Simulation summary

Within r2SCAN, Fe10Ni7O24 [P3m1, no. 156] is found to have a volume per atom of 10.3 A^3/atom.
AgCsF4 [I4/mcm, no. 140] was studied in r2SCAN, where its volume per atom equals 20.7 A^3/atom.
Within r2SCAN, CIn8 [Pmma, no. 51] is found to have a volume per atom of 24.7 A^3/atom.
Within r2SCAN, Co2Hf2NbN5 [Cmc21] is found to have a volume per atom of 11.2 A^3/atom.
Zr2OSe3 [P21/m] was studied in r2SCAN+rVV10, where its volume per atom equals 20.2 A^3/atom.
Co5Ni [P-62m] was studied in r2SCAN, where its volume per atom equals 10.6 A^3/atom.
Co2Ni4Si3 [Pnma, no. 62] was studied in r2SCAN, where its volume per atom equals 10.5 A^3/atom.
TiSeF8 [P-1] was studied in r2SCAN+rVV10, where its volume per atom equals 14.0 A^3/atom.